PdTi5 [P2/m] by EAM (force field) → volume 17.5 Å³/atom
Ge3Rh5 [Pbam], (100) slab, 8.1 Å thick film by hybrid DFT (HSE06) (remark: doubtful: it includes the strain energy of another functional's geometry) → surface energy 1.73 J/m2
Ba8La [I4/mmm], neutral Ba vacancy (VBa) (next to 10 Ba and 2 La), 27-site supercell, μ_La at the La-rich limit by DFT (r2SCAN) → defect formation energy 0.93 eV
Al2CoNi2Pt [P4mm] by HSE12s → density of states within about 0.2 eV of the Fermi level 0.284 states/eV per atom, spin polarisation near the Fermi level -5.40 %, largest spin moment on one atom 1.992 μB
LaNi3Zn2 [P6/mmm], neutral La vacancy (VLa), 36-atom cell, chemical potentials of the pure elements by DFT (r2SCAN) → defect formation energy 1.76 eV
Mn2Fe3Pd3Ni2 [P4mm], (110) surface, 7.6 Å film by DFT-PBEsol (remark: not the ground state) → density of states within about 0.2 eV of the Fermi level 0.804 states/eV per atom, spin polarisation near the Fermi level -52.87 %, largest spin moment on one atom 4.222 μB
Al2Ni6Y3 [Im-3m], Sn on the Al site (SnAl), on 1 of 8 sublattice sites by DFT (r2SCAN) → substitution energy 0.43 eV
BrHOSr [C2/m], (010) slab, 4.2 Å thick film by hybrid DFT (HSE06) → calculated band gap 5.61 eV